Computed values

We ran r2SCAN on an In atom (with a share of the trapped electrons; neighbours O at 2.12, 2.17, 2.17, 2.33 and 2.47 Å; nearest metal In at 3.16 Å; 2.07 Å from the defect) at an O vacancy (charge 0; the missing O was bonded to 3 In and 1 Zn; nearest metals In at 1.7 Å, In at 2.1 Å, Zn at 2.3 Å, In at 2.4 Å and Zn at 3.3 Å) in amorphous 4:1:1 indium-gallium-zinc oxide (remark: a learned potential made the glass; it may ionize in a larger cell) and found that its s-electron gain inside the atomic sphere vs. the same atom with no defect is 0.05.

When an In atom (with a share of the trapped electrons; neighbours O at 2.11, 2.16, 2.37 and 2.44 Å; nearest metal Zn at 2.63 Å; 4.04 Å from the defect) at an O vacancy holding one H (charge -1; as H on metal; the missing O was bonded to 1 In and 3 Zn; nearest metals Zn at 1.7 Å, In at 2.0 Å, Zn at 2.3 Å, Zn at 3.1 Å and Zn at 3.2 Å) in reduced-density amorphous InGaZnO4 (ρ = 4.75 g cm⁻³) is calculated with r2SCAN (remark: a learned potential made the glass; it may ionize in a larger cell; metals trap two of the electrons, and in HSE06 such forms are almost never as stable as charge +1), the s-electron gain inside the atomic sphere vs. the same atom with no defect is 0.21.

When an In atom (with a share of the trapped electrons; neighbours O at 2.19, 2.28, 2.34 and 2.63 Å; nearest metal In at 3.36 Å; 1.83 Å from the defect) at an O vacancy (charge 0; the missing O was bonded to 2 In and 2 Zn; nearest metals In at 1.8 Å, In at 2.2 Å, Zn at 2.4 Å, Zn at 3.0 Å and Zn at 3.4 Å) in amorphous In-Ga-Zn oxide (In:Ga:Zn = 1:1:4) is calculated with r2SCAN (remark: a learned potential made the glass; it may ionize in a larger cell), the s-electron gain inside the atomic sphere vs. the same atom with no defect is 0.22.

We ran r2SCAN on a Zn atom (with a share of the trapped electrons; neighbours O at 1.95, 1.98 and 2.13 Å; nearest metal In at 2.72 Å; 1.77 Å from the defect) at an O vacancy (charge 0; the missing O was bonded to 3 In and 1 Zn; nearest metals Zn at 1.8 Å, In at 2.1 Å, In at 2.6 Å, In at 2.7 Å and Ga at 3.1 Å) in amorphous In-Ga-Zn oxide (In:Ga:Zn = 4:2:3) (remark: a learned potential made the glass) and found that its s-electron gain inside the atomic sphere vs. the same atom with no defect is 0.05.

We ran r2SCAN on an In atom (with a share of the trapped electrons; neighbours O at 2.09, 2.10, 2.17 and 2.62 Å; nearest metal In at 2.73 Å; 3.89 Å from the defect) at an O vacancy holding one H (charge -1; as H on metal; the missing O was bonded to 1 Ga and 3 Zn; nearest metals Zn at 1.7 Å, Zn at 1.8 Å, Zn at 2.3 Å, Ga at 2.8 Å and In at 3.5 Å) in amorphous 1:2:1 indium-gallium-zinc oxide (remark: a learned potential made the glass; metals trap two of the electrons, and in HSE06 such forms are almost never as stable as charge +1) and found that its s-electron gain inside the atomic sphere vs. the same atom with no defect is 0.16.

When a Ga atom (with a share of the trapped electrons; neighbours O at 1.84, 1.88 and 1.92 Å; nearest metal In at 2.65 Å; 4.57 Å from the defect) at interstitial H (charge -1; as a hydroxyl; nearest metals Ga at 2.4 Å, Zn at 2.5 Å, Zn at 2.5 Å, Zn at 2.7 Å and Ga at 2.7 Å) in amorphous 1:3:2 indium-gallium-zinc oxide is calculated with r2SCAN (remark: a learned potential made the glass; metals trap two of the electrons, and in HSE06 such forms are almost never as stable as charge +1; includes a lasting rearrangement of the glass), the s-electron gain inside the atomic sphere vs. the same atom with no defect is 0.10.

We ran r2SCAN on a Ga atom (with a share of the trapped electrons; neighbours O at 1.86, 1.89 and 1.97 Å; nearest metal Ga at 2.58 Å; 1.31 Å from the defect) at an O vacancy (charge 0; the missing O was bonded to 2 Ga and 1 Zn; nearest metals Ga at 1.3 Å, Ga at 1.3 Å, Zn at 3.0 Å, Zn at 3.0 Å and Zn at 3.5 Å) in amorphous 1:3:6 indium-gallium-zinc oxide (remark: a learned potential made the glass; includes a lasting rearrangement of the glass) and found that its s-electron gain inside the atomic sphere vs. the same atom with no defect is 0.07.